{"formula": "an O dangling bond (backed by one Si) with added OH near the interface of SiO2 on Si0.75Ge0.25(001) strained to Si", "case": "5.4 Å into the amorphous SiO2 from interface 1", "xc": "hybrid DFT (HSE06)", "remark": "one site in one model; shallow levels aren't counted; a lower structure may be missing", "stable charge across the gap of Si0.75Ge0.25 [e]": 0.00}